Calculated properties

Q: What does r2SCAN+rVV10 give for γ-InSe (R3m) with N on 2% of the Se sites (3.4×10²⁰ cm⁻³) (bulk layered crystal, periodic array of neutral dopants, site beside 3 In (in its layer's lower half, along z), at the undoped r2SCAN+rVV10 lattice, site symmetry 3m) (remark: not checked against measurements; another form is close in energy, and other methods may prefer it)?
A: The mean radius R_1 of the first coordination shell of N is 2.138 Å, the deviation of the nitrogen position from the ideal site is 0.68 Å, the spin magnetic moment per dopant atom is 0.97 μ_B, the mean radius R_1 of the replaced atom's first coordination shell in the dopant-free host is 2.645 Å, the mean normal strain (ε_xx + ε_yy + ε_zz)/3 on freeing the cell is -0.249 % and the relative c-axis expansion expected on cell optimization is -0.285 %.

Task: estimate the LAK on r2SCAN geometries result for InSb:Cd (F-43m, N_Cd = 4.5×10²⁰ cm⁻³, 3.12% of In sites) (non-SOC calculation, ordered array of charge-neutral dopants, undoped r2SCAN+rVV10 cell parameters) (remark: the same calculation in HSE06 missed its lab check).
Answer: blue shift of the absorption edge 0.389 eV, optical effective mass of holes m*_opt 0.382 mₑ and ħω_p 1.28 eV

Q: What does r2SCAN+rVV10//rev-vdW-DF2 give for the reaction (Cp)* → CHCHCHCHCH* on Al/Ru-terminated RuAl(110) (remark: not checked against measurements; the slab's lower magnetic state isn't used)?
A: The ΔE_r (each adsorbed species calculated separately) is 0.13 eV.

Q: What does r2SCAN+rVV10 give for the reaction Hf-O + HF → Hf-F + H-O of one molecule with one Hf-O bond in amorphous La2Hf2O7 network (at one 2.27 Å bond picked for a low transition state, with the attacked Hf bonded to 6 O, and the leaving O to 2 Hf and 2 La at angles of 90°, 97° and 171° to the bond, before the molecule comes) (remark: a learned potential made the glass)?
A: The partial charge of the attacked hafnium from Bader analysis is 2.55 e and the net atomic charge of the leaving O from Bader analysis is -1.36 e.

Q: What does harmonic transition-state theory on optB88-vdW//rev-vdW-DF2 give for the reaction Rh(C2H4)2(Cp)* + O* → Rh(C2H4)2* + cyclo[CH(O)CHCHCHCH]* on Rh(100) (remark: the same calculation in rev-vdW-DF2 missed its lab check on barriers; the saddle is only one stage's, and another may be higher; DFT didn't follow the whole path)?
A: The log10 of the reverse rate constant in s⁻¹ at 300 °C, per site at unit coverages is -2.1.

Task: estimate the PBEsol on HSE06 geometries result for Ta on Hf's site next to Y on Zr's site in HfZrO4 (Pc) (polar orthorhombic phase, Hf and Zr in alternate (001) planes, charge -1, spin 1/2, about C1 symmetry, nucleus: Y with 7 O at 2.19 to 2.37 Å, part of the defect, 3.71 Å from the atom with the most spin) (remark: hardly checked against measurements for such a metal; the isotropic part lacks core polarization).
Answer: isotropic hyperfine constant a of yttrium-89 -0.10 MHz and Y-89 axial HFCC b (A∥ = a_iso + 2b) -0.10 MHz

Q: What does r2SCAN give for an O atom (neighbours Ga at 1.92 Å (which has 5 O), Zn at 2.07 Å (4 O), In at 2.12 Å (4 O), Zn at 2.25 Å (5 O); 3.31 Å from the defect) at an O vacancy (charge 0; the missing O was bonded to 3 In; nearest metals In at 1.9 Å, In at 1.9 Å, In at 2.3 Å, Zn at 3.5 Å and Zn at 3.5 Å) in amorphous InGaZnO_x (In/Ga/Zn molar ratio 3/1/2) (remark: not checked against measurements; a learned potential made the glass; with the core hole its sign may differ)?
A: The ΔE_B(O 1s, initial state) with respect to the pristine-film O average is 0.54 eV and the ΔE_B(O 1s, initial state) with respect to the same site in the defect-free cell is 0.14 eV.

Task: estimate the r2SCAN-D4//ωB97X-D3(BJ) result for the product complex of the gas-phase ligand exchange Ni(tmeda)Cl2 + AlI3 → Ni(tmeda)ClI + AlClI2 (triplet; tmeda: tetramethylethylenediamine) (remark: not checked against measurements).
Answer: relative enthalpy at 298 K (vs. separated reactants) -160.5 kJ/mol

Task: estimate the optB86b-vdW result for a bilayer of GaSe-type Ga2SSe (Se-Ga-Ga-S from the bottom) on GaSe-type Ga2SSe (S-Ga-Ga-Se from the bottom) in AbbA AccA stacking (stacking order: bottom → top, anions: uppercase) (remark: not checked against measurements; sensitive to the choice of valence shells).
Answer: ΔE relative to AbbA BaaB stacking 63.65 meV per unit cell and distance from the top atomic plane of the lower layer to the bottom atomic plane of the upper layer 3.834 Å

Task: estimate the PBEsol result for the band of the free N-H stretch of hydrogen-bonded NH2 bonded to Hf and Si (one mode per cell) at the reacting site after the step N-H* + HfCl4 → N-HfCl3* + HCl on β-Si3N4(10-10) (NH2: 4.5 nm⁻², NH: 4.5 nm⁻²) (supercell cross-section 1.3 nm²) (remark: not checked against measurements; the product may have lower forms).
Answer: per-cell infrared absorption intensity for light polarized normal to the surface 0.5 km/mol

Task: estimate the CCSD(T)//ωB97X-D3(BJ) result for the gas-phase dissociative ionization e⁻ + TeCl(NEt2) → Te(NEt2)⁺ + Cl + 2 e⁻ (remark: not checked against measurements; a ground state's spin is unsure).
Answer: thermochemical threshold at 0 K 9.92 eV

Q: What does BEEF-vdW on rescaled rev-vdW-DF2 geometries give for subsurface interstitial S under the Si/Ti-terminated TiSi(210) surface (axes b < c < a, 1.0 S atoms/nm², most stable site up to 2.15 Å deep) (remark: the same calculation in rev-vdW-DF2 missed its lab check on pure metals; metastable, as a structure with a displaced host atom lies over 1 eV lower)?
A: The absorption energy (μ_S = E(H2S) − E(H2), gas-phase references, exothermic negative) is 1.99 eV and the energy relative to adsorbed S is 3.88 eV.

Task: estimate the PBEsol result for germanium atoms randomly occupying copper lattice sites in copper (Fm-3m, cubic) (c = 5.8/100 per lattice site).
Answer: ρ 9.23 g/cm3 and volumetric strain with respect to the ideal crystal with an equal number of sites (error bar of at least 0.5 percentage points) 2.3 %

Task: estimate the transition-state theory on RPBE with r2SCAN+rVV10's prefactor result for a single Co adatom at a B step (with a triangular microfacet) of Mg(0001) (remark: the same calculation in r2SCAN+rVV10 missed its lab check on barriers; the adatom is metastable, as it's lower once it enters or rearranges the surface; the prefactor is assumed, and may be tenfold off; only a scale, as the barrier is under 3 kT).
Answer: exchange rate per path for step descent at 25 °C 2.3e+12 s⁻¹, exchange rate per path for step descent at 100 °C 2.3e+12 s⁻¹, exchange rate per path for step descent at 250 °C 2.3e+12 s⁻¹ and exchange rate per path for step descent at 400 °C 2.3e+12 s⁻¹

Q: What does r2SCAN give for cleavage fracture on (100) planes in ruthenium(IV) oxide (P42/mnm, tetragonal) (rutile structure, cleaved between atomic layers 0.50 Å apart, both surfaces O-terminated) (remark: alternating moments, which are left out, would lower it)?
A: The rigid decohesion energy at an opening of 0.15 Å is 0.182 J/m^2, the rigid decohesion energy at an opening of 0.3 Å is 0.611 J/m^2, the rigid decohesion energy at an opening of 0.45 Å is 1.149 J/m^2, the rigid decohesion energy at an opening of 0.6 Å is 1.704 J/m^2, the rigid decohesion energy at an opening of 0.8 Å is 2.376 J/m^2 and the rigid decohesion energy at an opening of 1.05 Å is 3.038 J/m^2.

Task: estimate the r2SCAN result for a Zn atom (bonded to 4 O; 3.46 Å from the defect) at an O vacancy holding two H (charge 0; as two H on metals; the missing O was bonded to 4 In; nearest metals In at 2.1 Å, In at 2.3 Å, In at 2.4 Å, In at 2.8 Å and Zn at 3.7 Å) in indium zinc oxide (amorphous, 2 In per 1 Zn) (remark: not checked against measurements; a learned potential made the glass; with the core hole its sign may differ).
Answer: ΔE_B(Zn 1s, initial state) with respect to the pristine-film Zn average 0.27 eV and ΔE_B(Zn 1s, initial state) with respect to the same site in the defect-free cell -0.03 eV

Q: What does r2SCAN ΔSCF on HSE06 geometries give for a Si atom (bonded to 3 O at 1.58 to 1.59 Å and 1 F at 1.69 Å; bonded to the added F; 2.6 Å into the amorphous SiO2 from the interface at the Si face (0001) of 4H-SiC) at an O vacancy with added F (charge +1; 0.9 Å into the amorphous SiO2 from the interface at the Si face (0001) of 4H-SiC) in a stack of SiO2 on 4H-SiC(0001) and (000-1) (remark: atoms' shifts narrowly missed their lab check; one small model of the interface; the frozen core made Si's shifts 12% too large in test molecules; includes this model's interface dipole)?
A: The E_B(Si 2p) − ⟨E_B⟩(Si 2p inside defect-free 4H-SiC) is 4.19 eV.

Task: estimate the r2SCAN+rVV10 result for the reaction Si-O + HF → Si-F + H-O of one molecule with one Si-O bond in amorphous La2Si2O7 network (for one representative 1.66 Å Si–O bond, attacked Si coordinated by 4 O, leaving O by 2 Si, Si–O–Si angle 118°) (remark: not checked against measurements; a learned potential made the glass; other bonds change too; the search is unsure in glasses with a metal).
Answer: energy of the unreacted molecule adjacent to the bond vs. the isolated molecule and guest-free glass 0.01 eV

Task: estimate the HSE06 on r2SCAN geometries result for an O atom (bonded to 1 In and 2 Ga at 1.81 to 2.08 Å) in indium gallium oxide (amorphous, 1 In per 5 Ga) (defect-free, melt-quenched sample 8) (remark: such values missed their lab check; a learned potential made the glass).
Answer: ¹⁷O NMR quadrupolar coupling parameter C_Q 6.26 MHz

Q: What does r2SCAN give for an O atom (neighbours Ga at 1.82 Å (which has 4 O), Zn at 2.07 Å (4 O), Zn at 2.15 Å (5 O), In at 2.22 Å (5 O); 3.13 Å from the defect) at an O vacancy holding one H (charge -1; as H on metal; the missing O was bonded to 2 Ga and 2 Zn; nearest metals Ga at 1.8 Å, Zn at 2.2 Å, Ga at 2.4 Å, Zn at 3.3 Å and Ga at 3.6 Å) in amorphous InGaZnO_x (In/Ga/Zn molar ratio 1/3/2) (remark: such values missed their lab check; a learned potential made the glass; metals trap two of the electrons, and in HSE06 such forms are almost never as stable as charge +1)?
A: The ¹⁷O NMR quadrupolar coupling parameter C_Q is -3.28 MHz and the asymmetry parameter of the nuclear quadrupole interaction is 0.82.

Q: What does G0W0@ωB97X-D3(BJ)//ωB97X-D3(BJ) give for gaseous CH2OMe (name: methoxymethyl radical) (remark: not checked against measurements)?
A: The binding energy of the occupied level numbered 1 from the HOMO, degenerate sets counted once is 7.7 eV, the binding energy of the occupied level numbered 2 from the HOMO, degenerate sets counted once is 11.8 eV, the binding energy of the occupied level numbered 3 from the HOMO, degenerate sets counted once is 12.6 eV, the binding energy of the occupied level numbered 4 from the HOMO, degenerate sets counted once is 13.0 eV, the binding energy of the occupied level numbered 5 from the HOMO, degenerate sets counted once is 14.3 eV and the binding energy of the occupied level numbered 6 from the HOMO, degenerate sets counted once is 16.1 eV.

Q: What does HSE06 on r2SCAN geometries give for an In atom (bonded to 6 O; 2.77 Å from the defect) at interstitial H (charge -1; as a hydroxyl; nearest metals Ga at 2.3 Å, Ga at 2.4 Å, In at 2.6 Å, In at 2.8 Å and Ga at 3.0 Å) in indium gallium oxide (amorphous, 2 In per 1 Ga) (remark: such values missed their lab check, which had only other elements; a learned potential made the glass; it may ionize in a larger cell; metals trap two of the electrons, and in HSE06 such forms are almost never as stable as charge +1; includes a lasting rearrangement of the glass)?
A: The QCC C_Q for In-115 is -221 MHz.

Q: What does DD-PBE0 on HSE06 geometries give for vanadium (V, which isn't a vacancy) on Si's site next to interstitial F in 4H-SiC (P63mc) (4H polytype, charge -1, spin 1/2, on the hexagonal site of Si, about Cs symmetry, nucleus: V with 1 F at 1.89 Å and 4 C at 1.99 to 2.03 Å, part of the defect and with the most spin) (remark: transition-metal guests' couplings missed their lab check; a mean over unlike nuclei or directions; the orbital term is left out, and may be large)?
A: The Fermi contact contribution to the ⁵¹V hyperfine coupling is -68.7 MHz and the ⁵¹V anisotropic hyperfine coupling constant b (A_∥ = A_iso + 2b) is -88.8 MHz.

Task: estimate the rev-vdW-DF2 result for solid Cr(C6H7N)(CO)3 (C6H7N has SMILES Nc1ccccc1) (molecular solid, space group: P-1, formula units per primitive cell: 2) (remark: this method missed its lab check on differences between like compounds).
Answer: ZPE(gas) − ZPE(crystal) -5.0 kJ/mol